First-principles data

Crystal & Symmetry & Case & Functional & Largest on-site spin moment [Bohr magnetons] & measured \\
\hline
Co3SSe2 & P4/nmm & - & DFT-LDA & 0.000 & - \\
LiFePO$_{4}$ & I$\bar{4}$, No. 82 & - & r2SCAN meta-GGA & 3.571 & LiFePO4 (olivine, Pnma): ordered moment = 3.8 μB (for Fe, neutron diffraction) \\
CuInF$_{4}$ & Cmmm, No. 65 & sheared by +3.6% between the [010] and [100] axes & PBE+U & 0.131 & - \\
TaZrTi$_{2}$O$_{8}$ & Cmm2, No. 35 & - & r2SCAN meta-GGA & 0.526 & - \\